Computed values

TaBiCaBaO6 (R3) | MACE-MPA-0+D3(BJ) (machine-learned potential) | Voigt–Reuss–Hill shear modulus: 50.00 GPa | E_VRH: 131.1 GPa | C11: 211.3 GPa | C12: 102.1 GPa | C13: 71.34 GPa | C33: 154.0 GPa
Pd3Sc2Ca (P4/mmm), on the lattice of CaSc2Ni3 | DFT (r2SCAN) | density of states N(E) averaged over approximately EF ± 0.2 eV: 0.521 states/eV per atom